Simulation summary

BBi$_2$O$_6$Sc (R3) was studied in PET-OMat-S (machine-learned potential), where its lowest optical phonon frequency at Γ (imaginary shown as negative) equals 86.71 1/cm.
Within PET-OMat-S (machine-learned potential), CrO$_{12}$ReW$_2$ (Imm2) is found to have a lowest optical phonon frequency at Γ (imaginary shown as negative) of -81.77 1/cm.
MgO$_2$Zn (Pmn2$_1$) (-0.8% biaxial strain parallel to (001)) was studied in PBE, where its lowest optical phonon frequency at Γ (imaginary shown as negative) equals 108.5 1/cm, its relative permittivity ε$_r$ (electronic contribution, averaged over directions) equals 3.717 and its n$_∞$ (orientational average) equals 1.928.
half-Heusler TiCoSb (F-43m) (-2.4% uniaxial strain along [110]) was studied in r2SCAN, where its lowest optical phonon frequency at Γ (imaginary shown as negative) equals 233.9 1/cm, its relative permittivity ε$_r$ (electronic contribution, averaged over directions) equals 18.37 and its n$_∞$ (orientational average) equals 4.286.
Within MACE-MPA-0 (machine-learned potential), Ba$_2$Se$_3$Te$_3$Zr$_2$ (P-6m2) is found to have a lowest optical phonon frequency at Γ (imaginary shown as negative) of -48.45 1/cm.
chalcopyrite BeSnAs2 (I-42d) (-0.5% uniaxial strain along [110]) was studied in PET-OMAD-S+D3(BJ) (machine-learned potential), where its lowest optical phonon frequency at Γ (imaginary shown as negative) equals 69.29 1/cm.
Within PBE, KLaMgO$_6$Te (F-43m) is found to have a lowest optical phonon frequency at Γ (imaginary shown as negative) of -173.3 1/cm.
Au$_4$BrN (P-43m) was studied in revPBE, where its lowest optical phonon frequency at Γ (imaginary shown as negative) equals 16.62 1/cm.
Cl$_6$HgK$_2$Sn (P4/mmm) was studied in MACE-MPA-0 (machine-learned potential), where its lowest optical phonon frequency at Γ (imaginary shown as negative) equals -48.96 1/cm.
GeSiO4 (Cmmm) (-2.4% uniaxial strain along [001]) was studied in PBEsol, where its lowest optical phonon frequency at Γ (imaginary shown as negative) equals 173.0 1/cm and its relative permittivity ε$_r$ (electronic contribution, averaged over directions) equals 3.825.
lithium chloride (P6$_3$mc) was studied in PBEsol, where its lowest optical phonon frequency at Γ (imaginary shown as negative) equals 71.17 1/cm.
Within LDA, O$_4$Sc$_2$Zn (Fd-3m) is found to have a lowest optical phonon frequency at Γ (imaginary shown as negative) of 109.8 1/cm, a relative permittivity ε$_r$ (electronic contribution, averaged over directions) of 4.566, a n$_∞$ (orientational average) of 2.137 and a birefringence (n$_e$ − n$_o$) of 0.000.
Na2PO8I (P3) was studied in SevenNet-0 (machine-learned potential), where its lowest optical phonon frequency at Γ (imaginary shown as negative) equals -79.49 1/cm.
Within PET-MAD-S 1.6 (machine-learned potential), Li$_2$MgSn (P6$_3$/mmc) is found to have a lowest optical phonon frequency at Γ (imaginary shown as negative) of 22.62 1/cm.
KNbSe2 (P63/mmc) (-2% biaxial strain in the (0001) plane) was studied in PET-OMAD-S (machine-learned potential), where its lowest optical phonon frequency at Γ (imaginary shown as negative) equals 40.13 1/cm.
trigonal barium disilicide (P-3m1) was studied in WC, where its lowest optical phonon frequency at Γ (imaginary shown as negative) equals 143.6 1/cm.
Within PBE, Mg$_3$SSe$_2$ (Imm2) is found to have a lowest optical phonon frequency at Γ (imaginary shown as negative) of 73.69 1/cm, a relative permittivity ε$_r$ (electronic contribution, averaged over directions) of 4.451 and a n$_∞$ (orientational average) of 2.110.
Within SevenNet-l3i5 (machine-learned potential), HgS$_2$Zn (P3m1) (-1.5% axial strain in the [11-20] direction) is found to have a lowest optical phonon frequency at Γ (imaginary shown as negative) of 43.10 1/cm.
Within PBEsol, Be$_2$Na$_2$O$_3$ (P2$_1$/c) is found to have a lowest optical phonon frequency at Γ (imaginary shown as negative) of 99.80 1/cm.
dhcp aluminum (+3% biaxial strain parallel to (0001)) was studied in r2SCAN, where its lowest optical phonon frequency at Γ (imaginary shown as negative) equals 103.5 1/cm.
antimony telluride (R-3m) (-3% biaxial strain parallel to (0001)) was studied in PBE+D3(BJ), where its lowest optical phonon frequency at Γ (imaginary shown as negative) equals 51.56 1/cm.
Within GFN1-xTB (tight binding), N$_4$PbSi$_2$ (I-42d) is found to have a lowest optical phonon frequency at Γ (imaginary shown as negative) of 86.52 1/cm.
Within MACE-MPA-0 (machine-learned potential), In$_3$N$_4$Y (R-3m) (using the YSc$_3$N$_4$ cell parameters) is found to have a lowest optical phonon frequency at Γ (imaginary shown as negative) of 89.74 1/cm.
Within PET-OMat-S (machine-learned potential), HMoTi (Cm) is found to have a lowest optical phonon frequency at Γ (imaginary shown as negative) of 178.2 1/cm.